DFT results

## trigonal YIrW3Se12 [P312, No. 149], (0001)-oriented surface
r2SCAN+rVV10 results
ionization potential (semilocal DFT): 5.69 eV
EA (semi-local DFT): 4.76 eV